Simulation summary

LiPt$_4$Te$_4$ [P$\bar{3}$m1] by r2SCAN+D4 => formation energy -0.4 eV per atom
Ni$_3$Ta$_7$O$_{20}$ [Cmmm] by r2SCAN => energy above competing phases 60 meV/atom, cohesive energy 6.90 eV/atom
chalcopyrite CdSnP2 [I-42d] by a fit to the RPA's screening (on r2SCAN's bands) => inverse range of the screening 1.20 Å⁻¹
LiBa$_2$Th$_2$ONF$_8$ [I$\bar{4}$m2] by HSE06 => calculated band gap 4.9 eV
ScTa$_{28}$Sb$_4$Se$_4$ [P$\bar{4}$2m] by r2SCAN => density 13.39 g/cm³, energy above competing phases 102 meV/atom, cohesive energy 6.92 eV/atom, states at Fermi level 0.62 per eV per atom
KSc$_{11}$Se$_{16}$ [R$\bar{3}$m] by r2SCAN => density 4.01 g/cm³, energy above competing phases 30 meV/atom, cohesive energy 4.98 eV/atom, states at Fermi level 0.23 per eV per atom
CsSc11Te8Se8 [R-3m] by r2SCAN+rVV10 => volume 30 Å³ per atom
Cs$_2$Cu$_3$Au$_3$S$_4$ [P$\bar{3}$m1], (01$\bar{1}$1) slab by r2SCAN+rVV10 (remark: may be polar) => surface energy 0.5 J/m²
HgSn$_6$As$_{18}$ [R$\bar{3}$m] by r2SCAN+rVV10 (remark: with most of the surface rearranged) => mean surface energy of the equilibrium shape 0.40 J/m², share of the equilibrium shape on its main form of face 47 %, flatness of the equilibrium shape 2.48, elongation of the equilibrium shape 1, sphericity of the equilibrium shape 0.80, formation energy of a 5 nm particle 0.084 eV per atom
NaSnP [P$\bar{3}$m1] by HSE06 => calculated least direct gap 1.82 eV
Sc$_2$Ni$_6$B [Fm$\bar{3}$m] by r2SCAN => density 7.10 g/cm³, energy above competing phases -14 meV/atom, cohesive energy 5.15 eV/atom, states at Fermi level 0.52 per eV per atom
AgCuReCl$_6$ [P2$_1$] by HSE06 => calculated band gap 2.3 eV